Computed values

DFT-HSE06 gives neutral antisite Mo on the Nb sublattice (Mo_Nb) in NbMo₅PtAg (Pmm2) (32 atoms per supercell) a DOS near EF (about ±0.4 eV) of 0.777 states/eV per atom. DFT-r2SCAN predicts that the (110) surface of CoPt5Ni4 (P4/mmm) (3.8 Å film) has a work function of 5.27 eV.